Computed values

crystal; symmetry; system; functional; remark; result
bare Mo(110); -; O atom (bonded to C and Ti, and to 2 Mo of the surface) of intact adsorbed Ti(OiPr)4, coverage 0.65 per nm²; RPBE ΔSCF on r2SCAN+rVV10 geometries; not checked against measurements; core-level O 1s binding-energy shift (relative to O bonded to C and Ti in gaseous Ti(OiPr)4, after adding the adsorbate-free surface's work function) 0.26 eV
Al8SbAs7; #216; C interstitial defect (C(i)), chemically ordered alloy, elemental reservoirs (Δμi = 0 for all species); r2SCAN with HSE06 band edges; "a lower state may be missing; not checked against measurements"; "formation energy for EF in the middle of the band gap 3.90 eV; most stable charge state with the Fermi level at midgap 0.00 e"
unfunctionalized RuAl(110); -; ordered monolayer of the amine C18H39N (R-NH2 → RNH2*, R = octadecyl), molecules packed at 3.19 per nm², 2 to a cell; optB88-vdW on rev-vdW-DF2 geometries; "not checked against measurements; r2SCAN+rVV10's magnetism here may be an artefact; noisy by about 0.05 eV"; work function of the surface without the monolayer 4.92 eV
hydroxylated (0001) surface of hexagonal La2O3 with 10.0 OH groups per nm²; -; "Zr atom (in C7H12NOZr; bonded to O, N and 5 C, and to 3 O of the surface) of the adsorbed product of the step O-Zr(C5H5)(NMe2)2* + H2O → O-Zr(C5H5)(NMe2)(OH)* + HNMe2 (earlier: ZrCp(NMe2)3 binds at O-H and loses NMe2 as HNMe2), coverage = 0.83/nm2"; r2SCAN+rVV10; "one of several forms of this termination; the surface is metastable, as it has a lower form; the product may have lower forms"; "bonded Zr–O distance 2.13 Å; bonded Zr–N distance 2.25 Å; shortest Zr–C bond 2.65 Å; maximum bond distance r_max(Zr–C) 2.67 Å; length of the shortest bond from zirconium to surface oxygen 1.98 Å; d_max(Zr–O_surf) 2.32 Å"
SiC; P63mc; C vacancy at the Si core of the basal 90° Shockley partial, 4H polytype, Burgers vector 1/3⟨1-100⟩, line along ⟨11-20⟩, glide plane (0001), core structure: glide set, with the single-period reconstruction, one defect per 12.3 Å of line; HSE06 on r2SCAN geometries; "the same calculation in r2SCAN missed its lab check in Si; may include the metastable core's own relaxation"; "dislocation binding energy with the Fermi level at the middle of the band gap, positive if attractive, defect charge +2 in the bulk and 0 at the dislocation core 2.59 eV; segregation energy to the dislocation for charge state +2, sign chosen so that positive means attraction 1.67 eV; segregation energy to the dislocation for charge state +1, sign chosen so that positive means attraction 2.28 eV; segregation energy to the dislocation for charge state 0, sign chosen so that positive means attraction 2.86 eV; segregation energy to the dislocation for charge state -1, sign chosen so that positive means attraction 3.30 eV"
SnO2; #136; rutile structure, uniaxial tensile stress along [001]; DFT-r2SCAN; past the first instability in r2SCAN; "lateral strain in the [100] direction at 22.5% elongation -6.3 %; lateral strain in the [100] direction at 25% elongation -6.7 %; lateral strain in the [100] direction at 27.5% elongation -7.2 %; lateral strain in the [100] direction at 30% elongation -7.6 %; lateral strain in the [100] direction at 32.5% elongation -8.0 %; lateral strain in the [100] direction at 35% elongation -8.3 %"
the gas-phase ligand exchange Pt(MeCp)(CH3)3 + Al(C2H5)3 → Pt(C2H5)(MeCp)(CH3)2 + Al(C2H5)2(CH3); -; -; ωB97M-V//ωB97X-D3(BJ); "not checked against measurements; a lower saddle may exist"; ΔHTS (298 K, singlet, step 1 of 2, vs. separated reactants) 63.9 kJ/mol
ZrHfO4; #7; Ta at the Hf position adjacent to Mg at the Hf position (Ta(Hf)–Mg(Hf)), polar orthorhombic phase, Hf and Zr in alternate (001) planes, charge -2, spin 1/2, about C1 symmetry, nucleus: Zr with 7 O at 2.04 to 2.27 Å, 3.41 Å from the atom with the most spin; DFT-HSE06; not checked against measurements; "quadrupolar coupling constant of ⁹¹Zr -19.9 MHz; quadrupolar asymmetry parameter ηQ 0.67"
thermal atomic layer deposition of CoSi2 from Co2(CO)8, followed by SiH4 and then H2, on the Si-terminated CoSi2(111) surface; -; doses: 10 Pa for 2 s then 100 Pa for 10 s then 100 Pa for 10 s, with 5 s purges; a mean-field microkinetic model on RPBE//rev-vdW-DF2 (worse than guessing on published processes); "this model missed its lab check; growth from the precursor alone may be false; the model has no sink for the precursor's carbon, so any that stays limits growth; no growth of CoSi2; that may be false, as this functional puts deposition too far uphill"; "net growth per cycle of cobalt at a deposition temperature of 200 °C 0.0061 atoms/nm²; net growth per cycle of silicon at a deposition temperature of 200 °C 0.012 atoms/nm²"
Hf0.5Zr0.5O2:(Sc,F) in the polar Pca2₁ phase, 3.12% cation-site Sc and 1.56% anion-site F; -; no applied stress, one SQS realization with cell contents Zr16Hf15ScO63F; DFT-PBEsol; not checked against measurements; mean optical dielectric constant 5.29
cubic BN (F-43m) doped with Si on 1.56% of the N sites (1.3×10²¹ cm⁻³); -; neutral dopants in a periodic supercell, lattice constants fixed at the undoped r2SCAN values, 3m site symmetry, without SOC; HSE06 on r2SCAN geometries; "not checked against measurements; another form is close in energy, and other methods may prefer it"; "calculated mean energy of the lowest minority-spin Si p level in the gap (above the valence band edge) 1.74 eV; calculated bottom of the lowest minority-spin Si p level in the gap (above the valence band edge) 1.51 eV; calculated top of the lowest minority-spin Si p level in the gap (above the valence band edge) 1.97 eV; filling of the lowest minority-spin Si p level in the gap 100 %; share on Si of the lowest minority-spin Si p level in the gap 27 %"
amorphous InGaZnO_x (In/Ga/Zn molar ratio 10/1/1); -; O atom (bonded to 3 In at 2.02 to 2.12 Å), no defects, quench #7; HSE06 on r2SCAN geometries; "such values missed their lab check; a learned potential made the glass"; nuclear quadrupole coupling constant C_Q of ¹⁷O 5.51 MHz
BOC(CH3)(CHC(CH3)(O)) adsorbed on Rh(100); -; -; rev-vdW-DF2; this method missed its lab check; ΔE_form (ref. BH3(g), H2O(g), CH4(g), H2(g)) 1.19 eV
amorphous InGaZnO4 surface model (OH coverage = 6.9 nm⁻²); -; loss peak (mostly the O-H stretch of OH bonded to Ga) in the infrared difference spectrum (after less before, reacting groups only, field normal to the surface, 20 cm-1 line width) of the step O-H* + SiMe3(NMe2) → O-SiMe3* + HNMe2, 1.2 nm² supercell; r2SCAN+rVV10; "not checked against measurements; one small patch, and a learned potential made the glass; the product may have lower forms"; decrease in IR intensity per cell (single-line equivalent, matched by peak height) 8.0 km/mol
(2×1)-reconstructed Si(100) surface with one Si–OH and one Si–H per dimer, all Si–OH on the same side of the row; -; "O atom (in a molecule with no bond to the surface; bonded to H and O; accepting an H bond from O, donating an H bond to O; one of 2 alike) of intact adsorbed H2O2, coverage = 0.85/nm2"; HSE06 ΔSCF on r2SCAN+rVV10 geometries; "not checked against measurements; the surface is metastable, as it has a lower form; at best metastable, as a reacted form is lower; less sure, as electrons probably drifted into a level that the hole pulls down; a charge-transfer final state, so the main line may lie higher"; O 1s BE shift (ref. O bound to H and O in H2O2 gas) -2.94 eV
F on O's site in amorphous Ga-Zn oxide (Ga:Zn = 1:1); -; mean over sites; DFT-r2SCAN; "a learned potential made the glass; not checked against measurements; some of its traps are shallow in r2SCAN, and may ionise in a larger cell"; trap depth Ec − Et (+/-) -0.45 eV
Li atom dissolved interstitially in amorphous Ru80P20; -; largest interstitial voids as initial sites, relaxed, arithmetic mean over sites; DFT-r2SCAN; "not checked against measurements; a learned potential made the glass"; "heat of solution relative to bulk Li -0.08 eV; saddle-point solution energy of the lowest-barrier hop vs. bulk Li 1.16 eV"
dissociative ionization of gas-phase InCl2(hmds) via e⁻ + InCl2(hmds) → InCl2 + hmds⁺ (rearranged isomer) + 2 e⁻; -; hmds: bis(trimethylsilyl)amido; ωB97M-V//ωB97X-D3(BJ); not checked against measurements; thermochemical threshold at 0 K 8.92 eV
hafnon (HfSiO4); -; In diffusing interstitially, path: the lowest for long-range travel along one line, charge +1; DFT-PBEsol; "a rival form or path lies close; not checked against measurements"; "minimum eigenvalue of ΔPij = Pij(saddle) − ⟨Pij(ground state)⟩, averaged over orientations, P being the elastic dipole tensor (positive for expansion) -2.8 eV; ΔP2 (ΔP1 ≤ ΔP2 ≤ ΔP3), principal values of the saddle-point elastic dipole minus the orientation-averaged ground-state dipole, positive = expansive 0.0 eV; largest principal value of the saddle-point elastic dipole tensor relative to the orientationally averaged ground-state dipole tensor (positive for lattice expansion) 1.8 eV"
C substituting for Hf near the a-HfO2/a-InGaZn4O7 interface; -; 1.2 Å into the amorphous HfO2 from interface 1, at a site bonded to 5 O, Fermi level at the VBM of amorphous InGaZn4O7, against graphite and hcp Hf; DFT-HSE06; "one site in one model; a hybrid's energy for a metal is a doubtful reference; not checked against measurements"; formation energy of the 0 charge state 6.68 eV
gaseous AlH2(PH3); -; name: dihydrido(phosphine)aluminium; binary-encounter-Bethe (BEB) theory on G0W0 levels//ωB97X-D3(BJ); not checked against measurements; "Maxwellian EII rate coefficient at kT_e = 2 eV 1.2e-15 m³/s; Maxwellian EII rate coefficient at kT_e = 3 eV 5.7e-15 m³/s; Maxwellian EII rate coefficient at kT_e = 5 eV 2.5e-14 m³/s; Maxwellian EII rate coefficient at kT_e = 10 eV 9.6e-14 m³/s"
second transition state in the aqueous cleavage of the Sc-O bond of Sc(OH)2(H2O)-OSi(OH)3 (a cluster model of a silicate of Sc) by HF with H3O⁺; -; "3 further explicit waters, etchant at 1 mol/L, its parts already together, a path on which the metal first binds the new group; at this point: 2 H transfers"; B3LYP-D4/C-PCM; -; "Sc–O(leaving group) distance 2.194 Å; imaginary-mode frequency νi (magnitude) 749 cm^-1"
near-interface Si dangling bond (back bonds: 2 Si, 1 O) in HfSiO4 on Si(001); -; 0.6 Å into the Si from interface 2, the lower (001) face of Si against HfSiO4, total charge 0, reaction: Si-H + HF → Si-F + H2; RPBE + transition-state theory with a kT/h prefactor; "one path at one site in one model; an end point may not be fully relaxed; more than one step, with one saddle converged; HSE06 and r2SCAN have different tops; not checked against measurements"; "log10 of the ZPE-corrected forward rate constant in s⁻¹ at 125 °C -1.9; log10 of the ZPE-corrected forward rate constant in s⁻¹ at 400 °C 4.4; log10 of the ZPE-corrected reverse rate constant in s⁻¹ at 125 °C -12.0; log10 of the ZPE-corrected reverse rate constant in s⁻¹ at 400 °C -1.6"
wurtzite AlN; P63mc; Pt on Al's site, charge 0, spin 3/2, about C3v symmetry, nucleus: Al with 4 N at 1.89 to 1.91 Å, 5.02 Å from the atom with the most spin; DFT-HSE06; the isotropic part lacks core polarization; "principal ²⁷Al hyperfine coupling of smallest magnitude 2.13 MHz; principal ²⁷Al hyperfine coupling of second-largest magnitude 2.13 MHz; largest-magnitude principal component of A(²⁷Al) 3.41 MHz"
rutile TiO2; #136; Pd at the Ti position (Pd(Ti)), charge -2, spin 1, about D2h symmetry, nucleus: Ti with 6 O at 1.86 to 2.01 Å, 2.93 Å from the atom with the most spin, mean of 2 alike; r2SCAN on HSE06 geometries; "hardly checked against measurements for such a metal; much of the isotropic part may be the PAW potential's error; the orbital term is left out, and may be large; in a test radical the isotropic part was over 25% off the all-electron value"; A_iso(⁴⁷Ti) 0.72 MHz
Ta-substituted InGaZnO4 (R3m, 11.1% of the Ga sublattice, 1.4×10²¹ cm⁻³); -; ordered uncharged dopants of point symmetry m, crystal with separate gallium and zinc layers, r2SCAN-optimized lattice of the undoped material, spin-orbit effects ignored; LAK on r2SCAN geometries; "the same calculation in HSE06 missed its lab check; another form is close in energy, and other methods may prefer it"; "calculated band gap change of the undoped host at the same electron concentration in a jellium background 0.033 eV; blue shift of the absorption edge of the undoped host at the same electron concentration in jellium 1.894 eV; Drude effective mass of the pure host with as many conduction electrons on a homogeneous positive background 0.623 m₀; unscreened free-carrier plasma energy of the undoped crystal with as many electrons and a uniform neutralising background 2.46 eV"
amorphous ternary oxide containing indium and zinc in a mole ratio of 2 to 1; -; "In atom (bonded to 5 O; to 6 O without the defect; 2.44 Å from the defect) at an O vacancy holding one H (charge +1; as H on metal; the missing O was bonded to 4 In; nearest metals In at 1.9 Å, In at 2.1 Å, In at 2.4 Å, In at 2.6 Å and In at 3.3 Å)"; DFT-r2SCAN; "such values missed their lab check, which had only other elements; a learned potential made the glass"; "C_Q(¹¹⁵In) 260 MHz; ηQ 0.35"
the reaction RhCl(CO)2* → Rh(CO)2* + Cl* on Al/Rh-terminated RhAl(110) precovered with 5.9 CH3 per nm²; -; 1.01 nm² cell; optB88-vdW//rev-vdW-DF2; "the same calculation in rev-vdW-DF2 missed its lab check on clean surfaces' barriers; any barrier to entering the layer is left out; no saddle, as the path falls straight to the products; the top lies below the separated reactants or products"; peak energy of the proposed reaction pathway with respect to the gaseous reactant -2.73 eV
Co; #194; substrate-free layer, 0.79 nm thick, parallel to the (0001) plane, 4 atomic layers thick, top surface covered by an ordered hydrogen overlayer at 9.6 atoms nm⁻², T = 300 K, current ∥ [1-100]; DFT-PBEsol; not checked against measurements; "Sharvin conductance per width GSh/W at a Fermi-level offset of -0.2 eV 10.5 G₀/nm; Sharvin conductance per width GSh/W at a Fermi-level offset of -0.1 eV 11.4 G₀/nm; Sharvin conductance per width GSh/W at a Fermi-level offset of +0.1 eV 12.9 G₀/nm; Sharvin conductance per width GSh/W at a Fermi-level offset of +0.2 eV 14.1 G₀/nm"
alpha-quartz GeO2; #152; Si at the Ge position adjacent to Hf at the Ge position (Si(Ge)–Hf(Ge)), charge +1, spin 1/2, about C1 symmetry, nucleus: Ge with 4 O at 1.73 to 1.74 Å, 4.4 Å from the atom with the most spin; DD-PBE0 on HSE06 geometries; HSE06, which gave the structure, may spread the hole too far; "germanium-73 quadrupole coupling constant (QCC) 10.5 MHz; site spin magnetisation (Voronoi-cell integration) 0.000 electrons"
IrSi; #62; substrate-free layer, 1.94 nm thick, parallel to the (100) plane, 21-atomic-layer slab, both surfaces Si-terminated, unrelaxed spacing of 1.00 Å to the subsurface Ir layer, T = 300 K, transport along [010]; PBEsol on rescaled r2SCAN geometries; not checked against measurements; "ballistic conductance divided by width (Gb/W) 15.8 G₀/nm; area-normalized ballistic conductance 0.631 ×10¹⁵ S/m²; per-area ballistic conductance ratio (G/A)/(G/A)_bulk 0.911; conductivity relative to bulk at the same constant relaxation time 0.764"
O interstitial near the Si(001) interface with Si2N2O; -; 8.2 Å into the Si from interface 1, bonded to 2 Si at charge 0; DFT-HSE06; "one site in one model; shallow levels aren't counted"; defect charge stable across the Si bandgap 0.00 e